First-principles data

Crystal & Space group & Case & Method & Remark & Result & experiment \\
\hline
MgZn$_3$Sn$_2$O$_8$ & C2/m & fluorine dopant on an oxygen site (next to 1 Mg, 2 Sn and 1 Zn), 1 in every 16 substituted & r²SCAN+D3(BJ) & - & calculated widest gap near the Fermi level 1.570 eV; calculated gap between filled and empty levels 0.000 eV & - \\
VCr$_2$ & I4/mmm & - & r²SCAN & - & calculated band gap 0.00 eV & - \\
MgGa5 & C2/m & - & LDA & - & density of states within about 0.2 eV of the Fermi level 0.350 states/eV per atom & - \\
orthorhombic Cu$_2$GeSe$_3$ & - & nitrogen dopant on a selenium site (next to 2 Cu and 2 Ge), 1 in every 15 substituted & r²SCAN & - & lattice constant a 3.843 Å; lattice constant b 11.65 Å; lattice constant c 5.502 Å; mean distance from the doped site to its 4 nearest neighbours 1.952 Å; change in volume per atom -4.781 % & - \\
Ba$_2$Sc$_2$O$_5$ & P4/mmm & lead dopant on a barium site (8-fold site), 1 in every 8 substituted & HSE06 & - & calculated widest gap near the Fermi level 3.187 eV; calculated gap between filled and empty levels 3.187 eV & - \\
MnSe & P6$_3$mc & (10$\bar{1}$0)-oriented surface, d$_{slab}$ = 14.3 Å & r²SCAN & not the ground state & ionization energy 4.82 eV & - \\
Ba$_2$AgCu & Pmc2$_1$ & lanthanum dopant on a barium site (next to 4 Ag and 3 Cu), 1 in every 16 substituted & HSEsol & - & density of states within about 0.4 eV of the Fermi level 0.606 states/eV per atom & - \\
GaAl5P3As3 & Pm & neutral H interstitial, 24-atom cell, from the pure elements & PBEsol+D3(BJ) & doubtful: it includes the strain energy of another functional's geometry & formation energy 1.52 eV & - \\
Ga$_2$GeS & I$\bar{4}$2d & (110)-oriented surface, d$_{slab}$ = 4.0 Å & PBEsol+D3 & - & ionization energy 5.10 eV & - \\
Sr$_2$SbBr & I4$_1$/amd & (101)-oriented surface, d$_{slab}$ = 5.8 Å & r²SCAN+D4+SOC & - & ionization energy 3.09 eV & - \\
Ta$_2$Ti$_3$C$_5$ & Immm & - & PBEsol & - & lowest optical phonon at the zone centre (negative if imaginary) 113.6 cm⁻¹ & - \\
La$_2$Zn$_2$In & P4/mbm & - & PET-OMAD-S (machine-learned potential) & - & formation energy -0.43 eV per atom & - \\
CaLaS2 & P4/mmm & (110) surface, 17.2 Å film & SCAN+rVV10 & doubtful: it includes the strain energy of another functional's geometry & surface energy 0.71 J/m² & - \\
PtAg$_4$ & I4/m & - & AM05 & - & density of states within about 0.4 eV of the Fermi level 0.296 states/eV per atom & - \\
Ca$_3$RhCu & Pmmn & (001)-oriented surface, d$_{slab}$ = 19.4 Å & r²SCAN & - & work function 3.27 eV & - \\
CrPd$_9$Au$_2$ & P4/mmm & zinc dopant on a gold site, 1 in every 4 substituted & r²SCAN & not the ground state; doubtful & substitution energy -1.03 eV & - \\
SrH4N2 & I41/amd & (110) surface, 9.6 Å film & HSE06 & - & ionization energy 5.06 eV & - \\
chalcopyrite AgGaS$_2$ & I$\bar{4}$2d & vanadium dopant on a silver site, 1 in every 8 substituted & r²SCAN & - & lattice constant a 5.766 Å; lattice constant c 10.30 Å; mean distance from the doped site to its 4 nearest neighbours 2.452 Å; change in volume per atom -0.391 % & - \\
Cd$_5$HgS$_3$Se$_3$ & P3m1 & - & r²SCAN & - & lattice constant a 4.256 Å; lattice constant c 20.80 Å & - \\
Mg3Zn8Ga & Cm & neutral Zn vacancy (site 4 of 6), 36-atom cell, from the pure elements & LDA & doubtful: it includes the strain energy of another functional's geometry & formation energy 0.99 eV & - \\
Zr5In & Cmmm & - & PBEsol & - & volume 21.9 Å³ per atom & - \\
Ca$_5$Ir$_3$O$_{12}$ & P$\bar{6}$2m & - & r²SCAN-L & - & density of states within about 0.4 eV of the Fermi level 0.528 states/eV per atom & - \\
V$_3$Au$_2$ & I4/mmm & - & HISS & - & density of states within about 0.2 eV of the Fermi level 0.481 states/eV per atom & - \\
vacancy-ordered double perovskite K$_2$TiCl$_6$ & - & (111)-oriented surface, d$_{slab}$ = 5.6 Å & HISS & - & calculated smallest direct gap 4.320 eV & - \\
NiAs-type BaO & P6$_3$/mmc & - & HSE06 & - & formation energy -2.53 eV per atom & BaO (Fm-3m): formation enthalpy = -553.5 kJ/mol \\
D022 TaNi$_3$ & - & (100)-oriented surface, d$_{slab}$ = 3.6 Å & HSE06 & - & calculated band gap 0.00 eV & - \\
YFe$_4$Sn$_6$ & - & slab cut parallel to the (001) plane, roughly 9 angstroms thick, using the ordered phase's crystallographic axes, outermost tin atoms replaced by lead & LDA & - & magnetic moment 0.53 μB per atom & - \\
InGaSSe & Pmn2$_1$ & (100)-oriented surface, d$_{slab}$ = 11.7 Å & PBEsol+D3 & doubtful: it includes the strain energy of another functional's geometry & surface energy 0.74 J/m² & - \\
In$_6$Al$_5$GeP$_{10}$Sb$_2$ & P3m1 & pair in the middle configuration & PBEsol & doubtful: the reference from which the result counts may be unsound & interaction energy of the pair (negative for attraction) 0.152 eV & - \\
hcp Ni & P63/mmc & (10-11) surface, 9.4 Å film & TASK & - & work function 4.50 eV & Ni (fcc, Fm-3m): work function = 5.15 eV \\
CaAuAl$_2$ & Cmcm & (001)-oriented surface, d$_{slab}$ = 14.0 Å & r²SCAN & - & work function 4.17 eV & - \\
PdTl$_2$Cl$_6$ & Fm$\bar{3}$m & (110)-oriented surface, d$_{slab}$ = 13.7 Å & rev-vdW-DF2 & - & calculated smallest direct gap 1.321 eV & - \\